First-principles data

- BiCa2LiSe4 (P2/m): r²SCAN+rVV10 electron density of states mass 0.43 m_e, effective density of conduction states at 300 K 7.1e+18 per cm³, distance to the next conduction band 0.62 eV, hole mass 0.90 m_e, hole density of states mass 2.5 m_e, effective density of valence states at 300 K 9.7e+19 per cm³
- KAmSiSe4 (P21): r²SCAN+rVV10 electron density of states mass 4.8 m_e, effective density of conduction states at 300 K 2.6e+20 per cm³, distance to the next conduction band of its spin 0.00 eV, distance to the conduction bottom of the other spin 2.46 eV, hole mass 2.5 m_e, hole density of states mass 4.4 m_e
- AcBa2F8Tl (I-4m2): r2SCAN electron density of states mass 5.5 m_e, effective density of conduction states at 300 K 3.2e+20 per cm³, distance to the next conduction band 0.60 eV, hole mass 4.4 m_e, hole density of states mass 7.0 m_e, effective density of valence states at 300 K 4.6e+20 per cm³
- (C4H4N2)(C6H2O2F4) (P-1): r²SCAN+rVV10 electron density of states mass 10 m_e, effective density of conduction states at 300 K 8.3e+20 per cm³, distance to the next conduction band 1.03 eV, hole mass 9.8 m_e, hole density of states mass 12 m_e, effective density of valence states at 300 K 1e+21 per cm³
- Na3PO4·3H2O (R3): r2SCAN electron density of states mass 0.48 m_e, effective density of conduction states at 300 K 8.4e+18 per cm³, distance to the next conduction band 4.46 eV, hole mass 25 m_e, hole density of states mass 34 m_e, effective density of valence states at 300 K 5e+21 per cm³
- AgCaCl4Na (Imma): r²SCAN+rVV10 electron density of states mass 0.43 m_e, effective density of conduction states at 300 K 7.1e+18 per cm³, distance to the next conduction band 1.25 eV, hole mass 3.3 m_e, hole density of states mass 3.4 m_e, effective density of valence states at 300 K 1.6e+20 per cm³
- CaCrO8Pa2 (Cmmm): r2SCAN electron density of states mass 7.3 m_e, effective density of conduction states at 300 K 5e+20 per cm³, distance to the next conduction band of its spin 1.35 eV, hole mass 14 m_e, hole density of states mass 17 m_e, effective density of valence states at 300 K 1.7e+21 per cm³
- Li2MgNpS4 (P2/m): r2SCAN electron density of states mass 17 m_e, effective density of conduction states at 300 K 1.8e+21 per cm³, distance to the next conduction band of its spin 0.00 eV, hole mass 2.5 m_e, hole density of states mass 4.2 m_e, effective density of valence states at 300 K 2.1e+20 per cm³